When Co substituting for Ru at the Σ3 (112)[1-10] symmetric tilt grain boundary in CsCl-type RuAl (4.59 solute atoms per nm²) is calculated with PBEsol + Landauer transport (remark: the same calculation in r2SCAN missed its lab check on pure metals' clean boundaries; the solute changed the boundary's structure; what a magnetic solute adds depends strongly on the functional; may not be converged), the solute-induced increase in specific grain boundary resistance is 0.446 fΩ m², the areal resistance is 1.07 fΩ m², the ⟨R⟩, average electron reflection probability is 59.4 % and the area-normalised Landauer conductance, G/A is 0.5557 ×10¹⁵ S/m².